Simulation summary

According to r2SCAN+rVV10, IrIn36Te18Se17 in P3m1 has a shear modulus G of 16 GPa and a Young's modulus (Y) of 41 GPa.
According to r2SCAN+rVV10, SnPd2Te in P-6m2 has a formation enthalpy of -0.47 eV per atom.
At the a fit to the RPA's screening (on r2SCAN's bands) level, Al2CaS4 in Imma shows a screening wavenumber of 1.27 Å⁻¹.
At the DFT (r2SCAN) level, the (20-1) surface plane of AgTa18Ge11 in C2 shows a specific surface energy of 1.81 J/m².